Simulation summary

According to GGA-PBEsol, VWSi2C4 (P3m1) has a lowest Γ-point phonon frequency excluding acoustic modes (imaginary reported as negative) of 89.02 cm-1.

At the GGA-PBEsol level, Ir2CuZn (C2/m) shows a lowest Γ-point phonon frequency excluding acoustic modes (imaginary reported as negative) of 105.1 cm-1.